[HSE06+BSE] B1 ZnO, -1.5% strain applied along the [111] axis: n at 589 nm including e–h interaction = 2.207 [measured: unstrained ZnO (P63mc): refractive index = 2.02]
[HSE06] MgP2O6 [C2/m]: theoretical Eg^dir = 7.355 eV
[r²SCAN] CoGeSi [F4̄3m]: e-ph coupling constant = 0.500, average distance an electron travels between collisions at 300 K = 7.363 nm
[PET-OMAD-S (machine-learned potential)] InGa2Sb2As [Imm2] (remark: without LO-TO splitting): highest phonon wavenumber at q = 0 (without LO–TO splitting) = 243 1/cm
[HSE06] MgZn3S2Se2 [Amm2]: theoretical Eg^dir = 2.882 eV
[PET-OMat-S (machine-learned potential)] Rh₃Zn₂Sb [P3̄m1], +1% strain applied along the [112̄0] axis (remark: without LO-TO splitting): highest phonon wavenumber at q = 0 (without LO–TO splitting) = 193 1/cm
[PBEsol] BaSrCaFeO₅ [Imm2], under 4 GPa: frequency of the lowest Γ-point optical mode (negative values denote imaginary frequencies) = 92.20 1/cm
[PBEsol] YAlCO [P6₃mc]: theoretical Eg^dir = 2.115 eV